First-principles data

Task: estimate the a mean-field microkinetic model on RPBE//rev-vdW-DF2 (worse than guessing on published processes) result for thermal ALD of Ru on Ru(0001) from Ru(EtCp)2, then chd (doses: 10 Pa for 2 s then 100 Pa for 10 s, with 5 s purges, chd: 1,3-cyclohexadiene) (remark: this model missed its lab check; the model has no sink for the precursor's carbon, so any that stays limits growth; no growth of Ru, with solid C favoured; that may be false, as this functional puts deposition too far uphill).
Answer: net Ru GPC at 200 °C 0.00 atoms/nm², net Ru GPC at 300 °C 0.00 atoms/nm² and net Ru GPC at 400 °C 0.00 atoms/nm²